* orthorhombic Al3In2As3P2 (Imm2): PBE (remark: doubtful: it includes the strain energy of another functional's geometry) formation energy -0.4 eV per atom
* hexagonal NbSe2 (P6_3/mmc), ultrathin sheet, layer count 1: LDA formation energy -0.8 eV per atom
* HfZr3 (P-6m2): RPBE (remark: doubtful: it includes the strain energy of another functional's geometry) formation energy 0.0 eV per atom
* GaAl2In3Se6, ultrathin sheet: PET-MAD-S 1.6 (machine-learned potential) formation energy -0.7 eV per atom
* monoclinic TaNSe (P2_1/c): WC (remark: doubtful: it includes the strain energy of another functional's geometry) formation energy -0.8 eV per atom
* orthorhombic GaInSb2 (Pmn2_1): PBEsol formation energy -0.1 eV per atom
* rhombohedral GaInPAs (R3m): r2SCAN (remark: doubtful: it includes the strain energy of another functional's geometry) formation energy -0.4 eV per atom
* trigonal Al2SeS (P-3m1): PET-OMAD-S+D3(BJ) (machine-learned potential) formation energy -0.7 eV per atom
* Ti2SiGeN4O2 (P1): MACE-MPA-0+D3(BJ) (machine-learned potential) formation energy -1.5 eV per atom
* monoclinic AlGaInBSb4 (Cm): PET-MAD-S 1.6 (machine-learned potential) formation energy 0.1 eV per atom
* tetragonal Ti2SrBaO6 (I4mm): MACE-MPA-0 (machine-learned potential) formation energy -3.3 eV per atom
* orthorhombic NiPdSi2 (Pmn2_1): LDA (remark: doubtful: it includes the strain energy of another functional's geometry) formation energy -0.5 eV per atom
* orthorhombic GaIn4Sb3P2 (Imm2): PET-OMAD-S (machine-learned potential) formation energy -0.1 eV per atom
* orthorhombic Sr2Li2CTe (Pmn2_1): PBEsol formation energy -0.3 eV per atom
* orthorhombic Mg6As2BiSb (Fmm2): PET-MAD-S 1.6 (machine-learned potential) formation energy -0.6 eV per atom
* Hf2TaSi9C12 (P31m): PET-OMat-S (machine-learned potential) formation energy -0.1 eV per atom
* monoclinic NaOH (P2_1/m): PBE (remark: doubtful: it includes the strain energy of another functional's geometry) formation energy -1.3 eV per atom [measured: NaOH (Cmcm): formation enthalpy -425.8 kJ/mol (298 K)]
* VS2 (P-3m1), sheet, 1 layer: PET-OMat-S (machine-learned potential) (remark: doubtful: it includes the strain energy of another functional's geometry) formation energy -0.9 eV per atom
* AlB2N3, sheet: PBEsol formation energy -1.0 eV per atom
* tetragonal Co2SrAs2 (I4/mmm): AM05 formation energy -0.6 eV per atom
* monoclinic BaPSe3 (P2_1/c): PBE formation energy -1.0 eV per atom
* InGa2Al2Sb5 (R3m): r2SCAN (remark: doubtful: it includes the strain energy of another functional's geometry) formation energy -0.2 eV per atom
* orthorhombic GaNi2Sb (Pmn2_1): PBEsol formation energy -0.3 eV per atom
* monoclinic SnAl4GeSi2O14 (Cm): PBE formation energy -2.5 eV per atom
* rhombohedral AgAu (R-3m): PBEsol (remark: doubtful: it includes the strain energy of another functional's geometry) formation energy 0.0 eV per atom [measured: Ag0.5Au0.5 (alloy, Fm-3m): formation enthalpy -0.95 kcal/mol, or -0.0412 eV/atom (solid solution)]
* rhombohedral GeSb2Te4 (R3m): LDA (remark: doubtful: it includes the strain energy of another functional's geometry) formation energy -0.1 eV per atom [measured: GeSb2Te4 (layered tetradymite-like, R-3m): formation enthalpy -79.14 kJ/mol (298 K, silver-saturated, extrapolated from 455-505 K, EMF of galvanic cells)]
* monoclinic AlIn2P3 (Cc): r2SCAN formation energy -0.5 eV per atom
* cubic GaAuLi2 (F-43m): PBE+rVV10L (remark: doubtful: it includes the strain energy of another functional's geometry) formation energy -0.5 eV per atom
* Hf2ZrSe6 (C2/m), sheet, 1 layer: vdW-DF-cx (remark: doubtful: it includes the strain energy of another functional's geometry) formation energy -1.3 eV per atom
* ZnGeBr6 (R3), sheet, 1 layer: PET-MAD-S 1.6+D3(BJ) (machine-learned potential) formation energy -0.8 eV per atom
* monoclinic SnSiGe4N8 (Pm): PET-OMAD-S (machine-learned potential) formation energy -0.2 eV per atom
* cubic WSBr (F-43m): PBE formation energy -0.6 eV per atom